DD-PBE0 on HSE06 geometries gives a Ca–Mg defect pair (Ca_Ga–Mg_Ga) in GaN (gallium mononitride) (charge -1, spin 1/2, about Cs symmetry, nucleus: Ga with 4 N at 1.90 to 1.97 Å, 3.43 Å from the atom with the most spin, mean of 2 alike) a ⁶⁹Ga quadrupole coupling constant of -12.6 MHz and a Voronoi atomic spin population ρ of -0.001 electrons.